Simulation summary

At the DD-r2SCAN level, a substitutional W impurity at the Al site (WAl) in alpha-aluminum(III) oxide (space group R-3c) (μ_tot(q = +3) = 0 μB, μ_tot(q = +2) = 1 μB) (remark: a lower state was found; such values missed their lab check) shows a vertical optical emission energy, conduction band to defect, charge +3 before capture of 5.74 eV, an E_opt (vertical), electron photoionization to the conduction band from charge +2 of 8.37 eV, a vertical photoluminescence energy for hole capture at charge +2 of 1.78 eV and a vertical photoionization energy for hole emission from charge state +3 of 4.41 eV. According to RPBE//rev-vdW-DF2, the dissociation of adsorbed IrH(CO)4 to adsorbed IrH(CO)3 and CO on the Ir(111) surface with NH preadsorbed at a coverage of 5.8 nm⁻² (surface cell area 1.03 nm²) (remark: the layer rearranges into a higher form than its reference, and a lower one may exist; an earlier saddle may be higher; the top lies below the separated reactants or products) has an apparent activation energy relative to the gas-phase reactant of -0.77 eV. At the HSE06 ΔSCF level, a Si atom (bonded to 1 N at 1.63 Å, 1 H at 1.83 Å and 2 Si at 2.41 to 2.48 Å; bonded to the added H; 0.6 Å into the Si from the interface) at interstitial H (charge +1; 2.2 Å into the Si from the interface) in a stack of Si3N4 on Si(001) (remark: atoms' shifts narrowly missed their lab check; one small model of the interface; the frozen core made Si's shifts 12% too large in test molecules) shows a Si 2p binding energy shift with respect to the average in the interior of defect-free silicon of 1.47 eV. At the r2SCAN ΔSCF on r2SCAN+rVV10 geometries level, an I atom (bonded to 2 La of the surface; accepting 2 H bonds from O) of reacted SiH2I2 (split into H2ISi (on O) and I (on La)) on hydroxylated hexagonal La2O3(0001), with 10.0 OH per nm² (coverage 0.83 per nm²) (remark: not checked against measurements; one of several forms of this termination; the surface is metastable, as it has a lower form; other products may be lower; a little less sure, as it converged slowly) shows a ΔBE(I 3d5/2) vs. I bonded to Si in SiH2I2(g) of -4.12 eV and an electronic relaxation part of the iodine 3d5/2 XPS shift, referenced to I attached to Si in SiH2I2 vapour of -1.28 eV. At the LC-ωPBE-D3(BJ)/SMD//B3LYP-D4 level, B-O bond breaking by aqueous H3PO4 etchant in a BF2-OSi(OH)3 cluster model of BSG (borosilicate glass) (with 3 extra explicit water molecules and 1 M etchant, via an associative route) (remark: this method missed its lab check) shows a ΔGIM relative to the sum of the isolated reactants (adduct intermediate, T = 25 °C) of -36.2 kJ/mol. According to HSE06-D3(BJ)//r2SCAN+rVV10, the reaction Ba(py)* + 2 F* → Ba vacancy + BaF2(py)(g) (py = pyridine) at a top Ba atom (originally bonded to 7 F) on BaF2(111) (1.48 nm² cell) (remark: not checked against measurements) has a desorption energy of the etching product of 5.75 eV. At the HISS level, a Ga antisite on the Zn site next to a Zn antisite on the Ga site (GaZn–ZnGa) in indium gallium zinc oxide (InGaZnO4) (space group P2/m) (ordered-cation model, N↑ − N↓ equivalent to 1 μB at q = +1 and 0 μB at q = 0, q = +1 not in its lowest-energy configuration but a metastable one) (remark: from an extrapolated curve; such values missed their lab check) shows an energy released on relaxing charge state +1 from the equilibrium geometry of charge state 0 to its own of 1.08 eV and a SHR in charge state +1, from the geometry of charge state 0 of 35. At the r2SCAN level, one carbon atom introduced into the amorphous WN structure (one model cell, saddle point controlling the easiest unbounded migration path, neighbouring N (1.37 Å) and W (2.01, 2.02, 2.32 Å), no ZPE) (remark: not checked against measurements; a most stable site has a host atom moved to another place, and a lower one may have been missed; a lower path may have been missed; for H in metallic glasses such barriers are mostly above the measured ones; a learned potential made the glass) shows an Ea for diffusion of 3.50 eV. According to HSE06, a substitutional Al impurity at the Si site next to a Si antisite on the N site (AlSi–SiN) in beta-trisilicon tetranitride (global-minimum configuration found for each charge state) (remark: the pair may not be bound; not checked against measurements) has a charge-state -2 relaxation volume, Fermi level pinned to the valence band edge of 14.9 Å^3, a relaxation volume (charge state -2, electron reservoir at the CBM) of 10.5 Å^3, a ∂E^f/∂ε_biax, (001) plane, tensile ε > 0, q = -2, EF = VBM of -240 meV/%, a strain derivative of the defect formation energy for uniaxial stress along [100] (tensile strain positive), charge state -2, EF at the VBM, minimum over defect orientations of -170 meV/% and a formation energy change per unit tensile strain under [100] uniaxial stress, highest value over orientations, q = -2, EF at the valence band maximum of 31 meV/%. According to HSE06 on r2SCAN+rVV10 geometries, wurtzite-type ZnO with cadmium substituted on 8.33% of the cation sites ((0001)-oriented film at -2% epitaxial strain, biaxial, one Zn44Cd4O48 special quasirandom structure, uniform switching through the hexagonal layered (h-BN-type) phase) (remark: not checked against measurements) has a ferroelectric switching energy barrier of 358.2 meV per formula unit. According to TASK, an As vacancy with added F near the interface of Al2O3 on cation-terminated In0.5Ga0.5As(001) (7.9 Å into the In0.5Ga0.5As from interface 1, the upper cation-terminated (001) face of In0.5Ga0.5As against Al2O3) (remark: one site in one model; the same calculation in HSE06 missed its lab check) has a thermodynamic charge-state transition energy (+2/0) from the valence band top of In0.5Ga0.5As of 0.13 eV. At the ωB97M-V//r2SCAN+rVV10 level, the etch step *OH + *OH → *O + H2O(g) (H2O forming from OH and a neighbouring OH; once the site has reacted with 2 HBr) on unpassivated NiO(100) surface (1.38 nm² surface cell) (remark: not checked against measurements; no Hubbard U; the initial surface may have a lower form) shows a ΔEr for forming the adsorbed products, before they desorb of 1.54 eV. According to rev-vdW-DF2//r2SCAN+rVV10, the etch step (*GeH)(*Si)2Si(OH) + HBr(g) → (*GeH)(*Si)SiBr(OH) + *SiH (HBr breaking the Si-Si back bond) on Si0.5Ge0.5(100), with OH on each dimer's Si and H on its Ge, on alternate sides of the row (at a site where one Si atom starts bonded to O at 1.66, Si at 2.35, Si at 2.37, Ge at 2.47 Å, 1.22 nm² cell) (remark: r2SCAN+rVV10 missed its lab check on barriers; a lower path may exist; one random arrangement of the alloy; other bonds change too) has an energy barrier from the adsorbed state of 1.28 eV, a ΔETS (relative to the separated reactants) of 0.85 eV and a reverse reaction barrier of 1.36 eV. At the r2SCAN level, cleavage on the (10-10) plane of molybdenum monocarbide (MoC) (space group P-6m2) (WC-type, stepped cleavage, 5.64 × 5.82 Å surface cell) (remark: not checked against measurements) shows a relaxed work of separation W_sep for the lowest-energy structure found with r2SCAN (both surfaces combined) of 6.09 J/m2. At the r2SCAN level, an H atom (of a hydroxyl; nearest O at 0.992 and 1.87 Å; its O has Ga at 2.08 Å (which has 6 O), In at 2.14 Å (5 O), Ga at 2.16 Å (5 O)) at interstitial H (charge +1; as a hydroxyl; nearest metals In at 2.6 Å, Ga at 2.6 Å, Ga at 2.7 Å, In at 2.9 Å and In at 2.9 Å) in amorphous ternary oxide containing indium and gallium in a mole ratio of 3 to 1 (remark: such values missed their lab check, which had only other elements; a learned potential made the glass) shows a quadrupolar coupling C_Q(²H) of 0.215 MHz and an electric field gradient asymmetry parameter of 0.02. At the HSE06 level, a Ti interstitial (Ti_i) in zinc-blende gallium monoarsenide (space group F-43m) (charge +2, spin 1, about C3v symmetry, nucleus: As with 4 Ga at 2.49 to 2.56 Å and 1 Ti at 2.80 Å, 2.8 Å from the atom with the most spin, mean of 3 alike) (remark: the isotropic part lacks core polarization; in a test radical the isotropic part was over 25% off the all-electron value) shows a ⁷⁵As isotropic hyperfine coupling constant a_iso of -9.30 MHz and a ⁷⁵As anisotropic hyperfine constant b (A∥ = a + 2b) of 3.83 MHz. According to r2SCAN, an O atom (bonded to 3 In and 1 Ga; 2.89 Å from the defect) at an O vacancy holding one H (charge -1; as H on metal; the missing O was bonded to 4 In; nearest metals In at 2.1 Å, In at 2.2 Å, In at 2.3 Å, In at 2.4 Å and Ga at 2.7 Å) in amorphous ternary oxide containing indium and gallium in a mole ratio of 2 to 1 (remark: such values missed their lab check; a learned potential made the glass; it may ionize in a larger cell; metals trap two of the electrons, and in HSE06 such forms are almost never as stable as charge +1) has a C_Q (e²qQ/h) of ¹⁷O of -2.60 MHz and an electric field gradient asymmetry parameter of 0.29. At the r2SCAN level, interstitial H in the near-interface region of the HfO2/GaAs(110) system (0.2 Å into the GaAs from interface 2, the lower (110) face of GaAs against HfO2, bonded to 1 O at charge +1, bonded to 2 Hf at charge -1) (remark: one site in one model; one charge is only metastable; its depth differs with its charge; the same calculation in HSE06 missed its lab check) shows a thermodynamic charge-state transition energy (0/-1) from the valence band top of GaAs of -0.39 eV. According to rev-vdW-DF2, the band of the wag of H bonded to Ru and Si (the higher in wavenumber of 2 such; one mode per cell) at the reacting site before the step SiH3* → SiH2* + H* (earlier: SiH4 dissociates at its bond to H) on bare ruthenium (0001) substrate (cell area 1.0 nm²) (remark: such values missed their lab check in r2SCAN+rVV10; other bonds also changed, which the equation doesn't show) has a harmonic vibrational frequency of 367 cm^-1. At the optB86b-vdW level, the ZrSe2/Ga2Se3 heterobilayer with polar α-In2Se3-type Ga2Se3 (1×1/1×1 stacking, polar layer strained to match, polarization pointing toward ZrSe2 on its tetrahedral side) (remark: not checked against measurements; rough, as the gap is nearly or fully closed) shows a voltage of the top-side vacuum with respect to the bottom-side vacuum of 0.730 V. At the r2SCAN on r2SCAN+rVV10 geometries level, the adsorbed product of the step ZrCp(NMe2)3 → Zr(C5H5)(NMe2)2* + NMe2* on bare wurtzite ZnO(10-10) (coverage 0.75 per nm²) (remark: the product may have lower forms) shows an adsorption-induced vacuum level shift ΔE_vac (relative to the surface without adsorbate) of -1.02 eV. At the r2SCAN on HSE06 geometries level, a substitutional Mn impurity at the Ga site next to a substitutional Zn impurity at the Ga site (MnGa–ZnGa) in hexagonal gallium mononitride (charge 0, spin 3/2, about Cs symmetry, nucleus: Mn with 4 N at 1.81 to 1.94 Å, part of the defect and with the most spin) (remark: not checked against measurements) shows a CQ(⁵⁵Mn) of 65.8 MHz. According to DD-PBE0 on r2SCAN geometries, an extra strontium atom in organosilicate glass (SiCOH) with one methyl group per three Si (Fermi level at the middle of the band gap) (remark: not checked against measurements; the glass is a bond-switching model) has a minimum-energy charge state q of 2 e. At the r2SCAN level, N on O's site next to Zr on Si's site in alpha-quartz SiO2 (space group P3221) (in its lowest form at each charge) (remark: not checked against measurements) shows a (+/2+) level relative to the valence band maximum of 0.73 eV.